PET-OMat-S (machine-learned potential) predicts that the neutral point defect C_i in Pt2NiAgCu8 in P2/m (pure-element reservoirs, 24-atom supercell) has an E_form of 1.5 eV.
optPBE-vdW gives the neutral point defect Zr_i in Zr4CO in Pnc2 (pure-element reservoirs, 24-atom supercell) (remark: doubtful: it includes the strain energy of another functional's geometry) an E_form of 5.1 eV.
HSE06 gives a neutral H interstitial in Mg5Sc6Al in Cmmm (36-atom cell, from the pure elements) (remark: doubtful: it includes the strain energy of another functional's geometry) an E_form of -0.5 eV.
GGA-PBEsol gives the neutral point defect Vac_Cu in LaPtCu4 in F-43m (pure-element reservoirs, 24-atom supercell) an E_form of 0.7 eV.
MACE-MPA-0 (machine-learned potential) gives the neutral point defect Vac_Zr (site 1 of 2) in ZrO2 (zirconium oxide) in C2/m (36-atom host supercell, O-rich regime) an E_form of 4.2 eV.
AM05 predicts that a neutral N vacancy (site 1 of 8) in Y3Sc5N8 in Pm (32-atom cell, from the pure elements) (remark: doubtful: it includes the strain energy of another functional's geometry) has an E_form of 3.6 eV.
GGA-PBEsol gives the neutral point defect Vac_Pd in Ca4Pd2Au in R-3m (pure-element reservoirs, 28-atom supercell) an E_form of 1.5 eV.
LDA gives a neutral In vacancy (site 3 of 6) in In6AlP6Sb in R3m (42-atom cell, from the pure elements) (remark: doubtful: it includes the strain energy of another functional's geometry) an E_form of 1.4 eV.